| Crystal | Symmetry | System | Functional | Remark | Result |
|---|---|---|---|---|---|
| Ca3IrIn3Ge2 | P-62m | (10-10) surface, film thickness 19.0 Å | DFT-PBEsol | - | near-Fermi-level density of states (DOS, window half-width ≈ 0.2 eV) 0.612 states/eV per atom |
| La3Ag2Zn | - | (110)-oriented film, slab thickness ca. 11 Å, Miller indices {110} referred to the underlying cubic lattice | PBEsol+D3(BJ)-ATM | - | near-Fermi-level density of states (DOS, window half-width ≈ 0.2 eV) 1.050 states/eV per atom |
| FeTi2Si2 | P4/mbm | (100) surface, film thickness 6.0 Å | DFT-r2SCAN | doubtful | near-Fermi-level density of states (DOS, window half-width ≈ 0.2 eV) 0.640 states/eV per atom; spin polarization around the Fermi energy -16.60 %; largest on-site spin moment 2.646 μ_B |
| YNi4Sn6 | I-42m | (100) surface, film thickness 10.1 Å | DFT-PBEsol | - | near-Fermi-level density of states (DOS, window half-width ≈ 0.2 eV) 0.580 states/eV per atom |